Simulation summary

ωB97M-V//ωB97X-D3(BJ) run on gaseous NbCl5(C2H4), name: pentachloro(ethylene)niobium finished: weight of Nb-centered 4d orbitals in the relaxed anion's excess-electron orbital = 66 %, weight of Cl-centered 3p orbitals in the relaxed anion's excess-electron orbital = 26 %, fraction of the relaxed anion's excess-electron orbital outside the occupied free-atom shells = 5 %, root-mean-square radius of the excess electron's orbital at the optimized anion geometry = 1.7 Å